formula & symmetry & system & theory & remark & overall reaction energy per atom removed [eV] \\
\hline
HfF4(-111) & - & reaction Hf* + 4 F* + 2 Al(CH3)3(g) → Hf vacancy + HfF2(CH3)2(g) + 2 AlF(CH3)2(g) at a top Hf atom (originally bonded to 6 F), 1.78 nm² slab cell & r2SCAN+rVV10 & this method missed its lab check on which materials etch & 3.32 \\
CuI(110) & - & reaction Cu* + I* + PMe3(g) → Cu vacancy + CuI(PMe3)(g) at a top Cu atom (originally bonded to 3 I), 1.52 nm² slab cell & ωB97M-V//r2SCAN+rVV10 & not checked against measurements; includes a rearrangement of the surface; the vacancy's form may be peculiar to r2SCAN+rVV10 & 1.86 \\
fluorinated (111) facet of bixbyite Y2O3 carrying 3.1 F per square nanometre & - & reaction Y* + 3 F* + 3 SiH4(g) → Y vacancy + YH3(g) + 3 SiH3F(g) at a top Y atom (originally bonded to 3 O and 3 F), 1.94 nm² slab cell & HSE06-D3(BJ)//r2SCAN+rVV10 & r2SCAN+rVV10 missed its lab check on which materials etch & 12.50 \\
amorphous SiO2 with 1.4 free OH per nm² & - & reaction Si* + 4 CH3SH(g) → Si vacancy holding 4 H + Si(SCH3)4(g) at a top Si atom (originally bonded to 4 O), 1.45 nm² cell & r2SCAN+rVV10 & this method missed its lab check on which materials etch; a state may be metastable; another Si also takes a fifth neighbour, which the equation doesn't show; one patch of a glass that a learned potential made; the site is in a strained three-membered ring; the surface is metastable, as it has a lower form & -0.89 \\
β-ZrF4(100) with one added ZrF4 unit & - & reaction Zr* + 4 F* + SiH4(g) → ZrHF3(g) + SiH3F(g) at the added Zr atom (originally bonded to 6 F), 1.54 nm² slab cell & r2SCAN+rVV10 & this method missed its lab check on which materials etch & 3.13 \\
solid MgCl2 & R-3m & etch reaction MgCl2(s) + CH3SH(g) → MgCl(SCH3)(g) + HCl(g) & ωB97M-V//r2SCAN+rVV10 & only r2SCAN+rVV10 has a lab check's verdict & 3.60 \\
bulk Mo & Im-3m & etch reaction Mo(s) + 2 CO(g) → Mo(CO)2(g) & rev-vdW-DF2//r2SCAN+rVV10 & not checked against measurements & 3.24 \\
bulk LaF3 & P-3c1 & etch reaction LaF3(s) + 3 Hdmae(g) → La(dmae)3(g) + 3 HF(g) (dmae = 2-dimethylaminoethoxide) & ωB97M-V//r2SCAN+rVV10 & only r2SCAN+rVV10 has a lab check's verdict & 5.21 \\
surface-fluorinated rutile-type SnO2(110) with an areal F density of 9.3 nm⁻² & - & reaction Sn* + 4 F* + DME(g) → Sn vacancy + SnF4(DME)(g) (DME = 1,2-dimethoxyethane) at a top Sn atom (originally bonded to 5 O and 1 F), 1.29 nm² slab cell & HSE06-D3(BJ)//r2SCAN+rVV10 & not checked against measurements; sensitive to the slab's thickness & 4.37 \\
GaF3 (01-12) facet at its site of sixfold coordination & - & reaction Ga* + 3 F* + HCOOH(g) → Ga vacancy + GaF2(HCOO)(g) + HF(g) at a top Ga atom (originally bonded to 6 F), 2.01 nm² slab cell & rev-vdW-DF2//r2SCAN+rVV10 & r2SCAN+rVV10 missed its lab check on which materials etch & 3.24 \\
BaF2(111) & - & reaction Ba* + 2 F* + Si(CH3)3(OCH3)(g) → Ba vacancy + BaF(OCH3)(g) + SiF(CH3)3(g) at a top Ba atom (originally bonded to 7 F), 1.48 nm² slab cell & rev-vdW-DF2//r2SCAN+rVV10 & r2SCAN+rVV10 missed its lab check on which materials etch & 5.72 \\
fluorine-terminated m-HfO2(-111) with a F surface density of 18.3 nm⁻² & - & reaction Hf* + 4 F* + 2 CO(g) → Hf vacancy + HfF4(CO)2(g) at a top Hf atom (originally bonded to 6 F; already out on the surface, 6.3 Å from its lattice site), with surface reconstruction, 1.31 nm² surface cell & HSE06-D3(BJ)//r2SCAN+rVV10 & not checked against measurements; the surface has many rebuilt forms, and lower ones may exist; the surface is metastable, as it has a lower form & 1.92 \\
MgF2(110) & - & reaction Mg* + 2 F* + 2 HI(g) → Mg vacancy + MgI2(g) + 2 HF(g) at a top Mg atom (originally bonded to 5 F), 1.58 nm² cell & r2SCAN+rVV10 & this method missed its lab check on which materials etch & 5.65 \\
fivefold site on the (01-12) surface of CrF3 & - & reaction Cr* + 3 F* + CH4(g) → Cr vacancy + CrF2(CH3)(g) + HF(g) at a top Cr atom (originally bonded to 5 F), 1.27 nm² slab cell & HSE06-D3(BJ)//r2SCAN+rVV10 & r2SCAN+rVV10 missed its lab check on which materials etch; includes a rearrangement of the surface & 7.25 \\
solid PdCl2 & Pnnm & etch reaction PdCl2(s) + 2 THF(g) → PdCl2(THF)2(g) & r2SCAN+rVV10 & - & 0.36 \\
bulk CuCl & F-43m & etch reaction CuCl(s) + 2 SMe2(g) → CuCl(SMe2)2(g) & HSE06-D3(BJ)//r2SCAN+rVV10 & only r2SCAN+rVV10 has a lab check's verdict & 0.19 \\
fivefold site on the (100) surface of ScF3 & - & reaction Sc* + 3 F* + 3 H2O(g) → Sc vacancy + Sc(OH)3(g) + 3 HF(g) at a top Sc atom (originally bonded to 5 F), 1.62 nm² slab cell & ωB97M-V//r2SCAN+rVV10 & r2SCAN+rVV10 missed its lab check on which materials etch; includes a rearrangement of the surface; the vacancy's form may be peculiar to r2SCAN+rVV10 & 7.24 \\
solid ZnF2 & P42/mnm & etch reaction ZnF2(s) + 2 CH3COOH(g) → Zn(CH3COO)2(g) + 2 HF(g) & HSE06-D3(BJ)//r2SCAN+rVV10 & only r2SCAN+rVV10 has a lab check's verdict & 2.02 \\
amorphous HfOF2 & - & reaction Hf* + 4 F* + PMe3(g) → Hf vacancy + HfF4(PMe3)(g) at a top Hf atom (originally bonded to 6 F), 1.39 nm² cell & RPBE//r2SCAN+rVV10 & not checked against measurements; one site of one small amorphous model & 0.19 \\
LaCl3(10-10) & - & reaction La* + 3 Cl* + 2 Hacnac(g) → La vacancy + LaCl(acnac)2(g) + 2 HCl(g) (acnac = 4-iminopent-2-en-2-olate) at a top La atom (originally bonded to 8 Cl), 1.96 nm² slab cell & HSE06-D3(BJ)//r2SCAN+rVV10 & r2SCAN+rVV10 missed its lab check on which materials etch & 5.01 \\
solid HfF4 & C2/c & etch reaction HfF4(s) + H2O(g) → HfF3(OH)(g) + HF(g) & r2SCAN+rVV10 & - & 3.22 \\
solid InF3 & R-3c & etch reaction InF3(s) + THF(g) → InF3(THF)(g) & ωB97M-V//r2SCAN+rVV10 & only r2SCAN+rVV10 has a lab check's verdict & 2.13 \\
fluorinated bixbyite In2O3(111), with 3.4 F per nm² & - & reaction In* + 3 F* + iPrOH(g) → In vacancy + InF2(OiPr)(g) + HF(g) at a top In atom (originally bonded to 3 O and 3 F), 1.78 nm² cell & HSE06-D3(BJ)//r2SCAN+rVV10 & r2SCAN+rVV10 missed its lab check on which materials etch & 6.32 \\
CuBr(110) & - & reaction Cu* + Br* + NH3(g) → Cu vacancy + CuBr(NH3)(g) at a top Cu atom (originally bonded to 3 Br), 1.78 nm² cell & HSE06-D3(BJ)//r2SCAN+rVV10 & not checked against measurements; the whole slab distorted, so it may not be the real surface & 1.33 \\